First-principles data

formation of CH3CH(CH3)O* and H* from CH3CH(CH3)OH* on the Rh(111) slab with EtCp preadsorbed at a surface density of 1.9 nm⁻², surface cell area 1.57 nm² | RPBE//rev-vdW-DF2 (remark: any barrier to entering the layer is left out) | apparent activation barrier, referenced to the gas-phase reactant: 0.88 eV
the reaction H2O* → OH* + H* on Ru(0001) precovered with 1.9 (Cp) per nm², 1.59 nm² cell | r2SCAN+rVV10//rev-vdW-DF2 (remark: the same calculation in rev-vdW-DF2 missed its lab check on clean surfaces' barriers; any barrier to entering the layer is left out) | apparent activation barrier, referenced to the gas-phase reactant: -0.01 eV
the reaction MoF5* → MoF4* + F* on Mo(110) precovered with 14.3 Al per nm², 1.12 nm² cell | r2SCAN+rVV10//rev-vdW-DF2 (remark: the same calculation in rev-vdW-DF2 missed its lab check on clean surfaces' barriers) | apparent activation barrier, referenced to the gas-phase reactant: -4.20 eV | coverage-induced shift of the transition-state energy from its clean-surface value, both relative to the gas phase: 0.24 eV
the reaction SiH3CH3* → CH3* + SiH3* on Si-terminated MnP-type RhSi(011) (axes b < a < c) precovered with 10.1 F per nm², 1.58 nm² cell | optB88-vdW//rev-vdW-DF2 (remark: the same calculation in rev-vdW-DF2 missed its lab check on clean surfaces' barriers; the layer has a lower arrangement that the search missed; the saddle has no imaginary mode on a rigid slab; the surface itself rearranges; counts from the reactant's rearranged layer; the top may be too high, as its layer is in a higher form than the reactant's; may include a further rebuilding of the surface) | apparent activation barrier, referenced to the gas-phase reactant: 1.00 eV